Calculated properties

When bis(ethylcyclopentadienyl)ruthenium adsorbed on amorphous WO3 with 4.1 OH/nm² (model of the native oxide on W) (1.46 nm² surface unit cell) is calculated with r²SCAN+rVV10 (remark: one patch of a glass that a learned potential made), the minimum Ru(molecule)–H(surface) distance is 2.38 Å and the Bader net charge of the adsorbate is 0.17 e. We ran r²SCAN+rVV10 on bis(ethylcyclopentadienyl)ruthenium adsorbed on a full inhibitor layer of bis(dimethylamino)dimethylsilane (bound by SiMe2(NMe2)2 + H* → SiC4H12N* + C2H7N; 2.0 per nm²), less one molecule per cell, on β-Si3N4(0001) with 6.0 OH/nm² and 6.0 NH/nm² (1.50 nm² surface unit cell) (remark: the slab has a lower form) and found that its minimum Ru(molecule)–H(surface) distance is 2.57 Å, its precursor Ru height relative to the top of the undisturbed layer (highest heavy atom) is 0.6 Å and its Bader net charge of the adsorbate is 0.04 e.